First-principles data

C$_4$H$_9$N$_9$O$_5$ (P$\bar{1}$, triclinic) | r²SCAN+rVV10 | ΔE(VB1–VB2) 0.03 eV
La-Zn-Sn compound La$_2$ZnSn (Fm$\bar{3}$m, cubic) | r²SCAN | CIELAB lightness L* 79 | CIE 1976 a* coordinate -3 | b* coordinate in CIELAB colour space -3 | CIELAB chroma C* 4
Cu2AlTe3 (Cc) | r²SCAN+rVV10 | closest Cu–Te contact distance 2.53 angstrom | closest Al–Te contact distance 2.61 angstrom
NiCr$_2$Ti$_3$(PO$_4$)$_6$ (P1, triclinic) | r²SCAN+U shifted to the HSE06 gap | calculated onset energy in excess of the band gap E$_g$ 0.04 eV | threshold energy for direct absorption of 10 per micrometer 4.54 eV | absorption coefficient at 589 nm from direct transitions 4.4 per μm | theoretical maximum power conversion efficiency of a 0.5 μm thick solar cell from direct absorption 20.0 %